Computed values

a single O2 molecule in an interstitial position in low-density (4.75 g/cm³) amorphous InGaZnO4 (at the edge of a void, where it stays an S = 1 O2 molecule at net charge 0, one O with no metal neighbor and the other attached to Zn at 2.45 Å) was studied in DFT (r2SCAN) (remark: a learned potential made the glass; not checked against measurements, and a related check on crystals missed; one site in one model; includes a lasting rearrangement of the glass), where its transition level below conduction band (0/-1) equals 0.50 eV.